## HfZr3O8 (Pmm2), neutral O vacancy (site 1 of 6), 24-atom cell
HSE06@PBE results
calculated largest eigenvalue gap in the neighborhood of the Fermi level: 3.430 eV
calculated gap between the highest occupied and lowest unoccupied levels: 1.853 eV